LaRhH6 [R-3m] / PBEsol+DMFT / largest lasting moment of a d shell in the paramagnet 0.026 μB / largest instantaneous moment of a d shell 1.094 μB